{"compound": "TiIr2In", "space_group": "I4/mmm, #139", "method": "r²SCAN+SOC", "calculated bandgap energy [eV]": 0.00}
{"compound": "WO3", "space_group": "Pbcn", "system": "at 3 GPa", "method": "HSE06", "remark": "doubtful: two programs disagree under PBEsol", "calculated bandgap energy [eV]": 2.88, "measured": "WO3 (phase not stated) at ambient pressure: band gap 2.8 eV (orthorhombic)"}